Calculated properties

We ran GGA-PBEsol on Hg3In6P5S4 (I-4m2) and found that its rigidity modulus is 19 GPa and its Young's modulus of elasticity is 50 GPa.